Simulation summary

With GGA-PBE, we obtain for trigonal ordered Sc0.25Ga0.25Al0.5N (P3m1) ((0001) in-plane biaxial strain of -1.5%) a hole mass (harmonic mean over directions) of 0.775 m_e.
Calculations on orthorhombic ordered Rb0.5K0.5AlF4 (Cmmm) with GGA-PBEsol (remark: doubtful) yield a hole mass (harmonic mean over directions) of 3.323 m_e.
Calculations on monoclinic ordered Ga0.4Al0.6P0.6As0.4 (Cm) ((100) in-plane biaxial strain of -4.5%) with DFT-LDA (remark: doubtful) yield a hole mass (harmonic mean over directions) of 0.247 m_e.
Calculations on orthorhombic ordered SnS0.5Se0.5 (Amm2) (in the unit cell of Pb2SSe) with rVV10 (remark: doubtful) yield a hole mass (harmonic mean over directions) of 0.261 m_e.
Calculations on monoclinic ordered Ba0.5Sr0.5TiO3 (Cm) (+4.5% shear deformation between [100] and [010]) with r²SCAN (remark: doubtful) yield a hole mass (harmonic mean over directions) of 1.235 m_e.
With DFT-LDA, we obtain for GaAl2B2N5 (Cm) (-1% uniaxial strain along [001]) (remark: doubtful) a hole mass (harmonic mean over directions) of 0.847 m_e.
Calculations on rhombohedral ordered Sn0.2Ge0.8S0.2Te0.8 (R3m) with DFT-LDA (remark: doubtful) yield a hole mass (harmonic mean over directions) of 0.186 m_e.
With GGA-PBEsol, we obtain for rhombohedral ordered Cd0.5Zn0.5SiS3 (R3) (+2.25% shear deformation between [11-20] and [1-100]) a hole mass (harmonic mean over directions) of 0.603 m_e, an energy relative to the unstrained cell of 1.366 meV/atom and a shear stress of 1.060 GPa.
Calculations on monoclinic ordered LiTa0.5Nb0.5O3 (C2) ((100) in-plane biaxial strain of +1%) with SCAN (remark: doubtful) yield a hole mass (harmonic mean over directions) of 1.491 m_e.
With PBE+D3(BJ), we obtain for ZrPtS4 (P2/m) a hole mass (harmonic mean over directions) of 0.528 m_e.
Calculations on AlBN2 (P3m1) (-1% biaxial strain in the (0001) plane) with GGA-PBEsol yield a hole mass (harmonic mean over directions) of 0.852 m_e, an energy relative to the unstrained cell of 3.059 meV/atom and a mean in-plane stress, positive in tension of -5.824 GPa.
With GGA-PBEsol, we obtain for hexagonal Sn6SiO8 (P6_3mc) ((0001) in-plane biaxial strain of -0.8%) (remark: doubtful) a hole mass (harmonic mean over directions) of 1.255 m_e.